Calculated properties

| Compound | Case | Theory | Remark | Result |
|---|---|---|---|---|
| reaction Rh(acac)(CO)2* → Rh(CO)2* + acac* on Rh(111) precovered with 10.2 H per nm² | 1.57 nm² cell, acac: acetylacetonate | rev-vdW-DF2 | this method missed its lab check on clean surfaces' barriers; the barrier may be too high, as the path starts above the reactants' lowest state | activation energy (Ea) relative to the adsorbed reactant state 1.37 eV; transition-state energy referenced to the vapour-phase reactant -1.54 eV; difference in gas-referenced transition-state energy between the covered and clean surfaces (covered − clean) 0.77 eV |
| dissociation of adsorbed CHCC into adsorbed CH and C2 on the Si-terminated NbSi2(10-12) surface | - | rev-vdW-DF2 | this method missed its lab check; the surface itself rearranges | activation energy (Ea) relative to the adsorbed reactant state 1.38 eV |
| reaction SiHCH3* → CH3* + SiH* on Si-terminated MnP-type RhSi(011) (axes b < a < c) | - | RPBE//rev-vdW-DF2 | - | activation energy (Ea) relative to the adsorbed reactant state 0.91 eV |
| dissociation of adsorbed CHC to adsorbed CH and C on the Mo(110) surface with atomic oxygen preadsorbed at a coverage of 6.2 nm⁻² | slab cell with a surface area of 1.12 nm² | RPBE//rev-vdW-DF2 | - | activation energy (Ea) relative to the adsorbed reactant state 1.40 eV; difference in gas-referenced transition-state energy between the covered and clean surfaces (covered − clean) 0.88 eV |